{"compound": "Hf₃Ba₂S₈", "space_group": "C2/m, monoclinic", "method": "r²SCAN+rVV10", "calculated electronic band gap [eV]": 2.02}
{"compound": "SrCd2Sb2", "space_group": "P-3m1", "system": "(10-12) surface", "method": "r²SCAN+rVV10", "specific surface energy [J/m^2]": 0.61}
{"compound": "Ti₇ZrPb₈O₃₂", "space_group": "Fmm2, orthorhombic", "method": "DFT-HSE06", "net magnetic moment μ [μB per atom]": 0.00}
{"compound": "Zn₂CdTe₃", "space_group": "Cc, monoclinic", "method": "G0W0 with spin-orbit coupling", "calculated electronic band gap [eV]": 1.96}
{"compound": "InGaO2", "space_group": "Ima2", "method": "DFT-r2SCAN", "heat of formation [eV/atom]": -1.54}
{"compound": "(221) TlGd₃O surface", "space_group": "Pm3̄m, cubic", "method": "r²SCAN+rVV10", "specific surface energy [J/m^2]": 1.33}
{"compound": "(010) Sc₂OSe₂ surface", "space_group": "C2/m, monoclinic", "method": "HSE06, as a correction to r²SCAN", "remark": "about 1.2 eV more on a face of like energy", "electron affinity χ calculated with HSE06 [eV]": 3.21, "ionization energy of the lowest-energy surface (HSE06) [eV]": 5.19}
{"compound": "(210) PtNi₃Si₄ surface", "space_group": "P2₁/m, monoclinic", "system": "no spin", "method": "DFT-r2SCAN", "work function Φ [eV]": 5.19}
{"compound": "La2SiAs", "space_group": "Cmcm", "system": "(010) surface", "method": "DFT-r2SCAN", "remark": "on the La side of (010), next to La and Si", "activation barrier E_a for H₂(ads) dissociation calculated with the r2SCAN functional [eV]": 0.27, "kinetic barrier to dissociative adsorption of H₂ gas with the r2SCAN meta-GGA [eV]": 0.127, "r²SCAN co-adsorption energy of adjacent H₂ fragments [eV]": -0.04, "r²SCAN transition state energy for dissociative chemisorption of H₂ [eV]": 0.13}
{"compound": "Sb16Te3", "space_group": "R-3m", "method": "r²SCAN+rVV10", "atomic volume [Å³ per atom]": 31.1}
{"compound": "Cr₂Ti₃Ge₃", "space_group": "P6₃/mcm, hexagonal", "method": "DFT-PBEsol", "shear modulus [GPa]": 67, "modulus of elasticity [GPa]": 177}
{"compound": "Al₁₆Pb₇CaTe₃₂", "space_group": "I422, tetragonal", "method": "HSEsol", "net magnetic moment μ [μB per atom]": 0.00}